First-principles data

| Compound | Space group | System | Method | Remark | Result |
|---|---|---|---|---|---|
| alpha-Al2O3 | R-3c, no. 167 | Pt_i, net spin 0 μB at charge +4 and 1 μB at charge +3 | r2SCAN | the same atoms are lower as another defect; an unsure charge correction; such values missed their lab check | E(q = +4, Req of q = +3) − E(q = +4, Req of q = +4) 1.60 eV; SHR in charge state +4, from the geometry of charge state +3 21; energy of the effective phonon mode at charge +4, 1D configuration coordinate for the +4/+3 transition 69 meV; E(q = +3, Req of q = +4) − E(q = +3, Req of q = +3) 1.71 eV; SHR in charge state +3, from the geometry of charge state +4 24; energy of the effective phonon mode at charge +3, 1D configuration coordinate for the +4/+3 transition 63 meV |
| quartz (O2Si) | P3221, no. 154 | Al_Si–Ge_Si center, net spin 2 μB at charge +1 and 1 μB at charge 0, in a metastable form at charge +1 | DD-r²SCAN | the pair isn't bound at some charges; such values missed their lab check | E(q = +1, Req of q = 0) − E(q = +1, Req of q = +1) 1.45 eV; SHR in charge state +1, from the geometry of charge state 0 31; energy of the effective phonon mode at charge +1, 1D configuration coordinate for the +1/0 transition 39 meV; E(q = 0, Req of q = +1) − E(q = 0, Req of q = 0) 1.73 eV; SHR in charge state 0, from the geometry of charge state +1 32; energy of the effective phonon mode at charge 0, 1D configuration coordinate for the +1/0 transition 48 meV |
| hexagonal La2O3 | - | Sn_La, net spin 1 μB at charge -2 and 0 μB at charge -3 | DD-r²SCAN | one charge is never the lowest (negative U); the same atoms are lower as another defect; such values missed their lab check | E(q = -2, Req of q = -3) − E(q = -2, Req of q = -2) 0.94 eV; SHR in charge state -2, from the geometry of charge state -3 40; energy of the effective phonon mode at charge -2, 1D configuration coordinate for the -2/-3 transition 18 meV; E(q = -3, Req of q = -2) − E(q = -3, Req of q = -3) 1.02 eV; SHR in charge state -3, from the geometry of charge state -2 40; energy of the effective phonon mode at charge -3, 1D configuration coordinate for the -2/-3 transition 20 meV |
| β-Ga2O3 | - | K_Ga, on the Ga site with 6 O neighbours at a mean 2.00 Å, net spin 0 μB at charge 0 and 1 μB at charge -1 | DD-r²SCAN | a lower electronic state was found; one charge is never the lowest (negative U); such values missed their lab check | E(q = 0, Req of q = -1) − E(q = 0, Req of q = 0) 3.03 eV |
| monoclinic HfO2 | P21/c, no. 14 | N_O–V_O center, on the O site with 4 Hf neighbours at a mean 2.20 Å and the O site with 4 Hf neighbours at a mean 2.20 Å, net spin 0 μB at charge -1 and 1 μB at charge -2, in a metastable form at charge -2 | HISS | the pair isn't bound at some charges; from an extrapolated curve; such values missed their lab check | E(q = -2, Req of q = -1) − E(q = -2, Req of q = -2) 0.75 eV; SHR in charge state -2, from the geometry of charge state -1 20 |
| 4H-CSi | - | Mg_Si–C_i center, on the quasi-cubic site of Si, net spin 0 μB at charge 0 and 1 μB at charge -1 | HISS | such values missed their lab check | E(q = 0, Req of q = -1) − E(q = 0, Req of q = 0) 0.84 eV; SHR in charge state 0, from the geometry of charge state -1 14; energy of the effective phonon mode at charge 0, 1D configuration coordinate for the 0/-1 transition 55 meV; E(q = -1, Req of q = 0) − E(q = -1, Req of q = -1) 0.77 eV; SHR in charge state -1, from the geometry of charge state 0 11; energy of the effective phonon mode at charge -1, 1D configuration coordinate for the 0/-1 transition 69 meV |
| HfO4Zr | Pc, no. 7 | C_O–H_i center, on the O site with 2 Hf + 1 Zr neighbours at a mean 2.11 Å, net spin 1 μB at charge +2 and 0 μB at charge +1, in a metastable form at charge +1 | DD-r²SCAN | it has rearranged away from the named sites; one charge is never the lowest (negative U); such values missed their lab check | E(q = +2, Req of q = +1) − E(q = +2, Req of q = +2) 1.13 eV; SHR in charge state +2, from the geometry of charge state +1 24; energy of the effective phonon mode at charge +2, 1D configuration coordinate for the +2/+1 transition 42 meV; E(q = +1, Req of q = +2) − E(q = +1, Req of q = +1) 1.12 eV; SHR in charge state +1, from the geometry of charge state +2 25; energy of the effective phonon mode at charge +1, 1D configuration coordinate for the +2/+1 transition 38 meV |
| monoclinic O2Zr | P21/c, no. 14 | As_O, on the O site with 3 Zr neighbours at a mean 2.09 Å, net spin 0 μB at charge +1 and 1 μB at charge 0, in a metastable form at charge +1 | r2SCAN | it has rearranged away from the named sites; a lower electronic state was found; one charge is never the lowest (negative U); such values missed their lab check | E(q = +1, Req of q = 0) − E(q = +1, Req of q = +1) 1.58 eV; SHR in charge state +1, from the geometry of charge state 0 43; energy of the effective phonon mode at charge +1, 1D configuration coordinate for the +1/0 transition 33 meV; E(q = 0, Req of q = +1) − E(q = 0, Req of q = 0) 1.41 eV; SHR in charge state 0, from the geometry of charge state +1 56; energy of the effective phonon mode at charge 0, 1D configuration coordinate for the +1/0 transition 21 meV |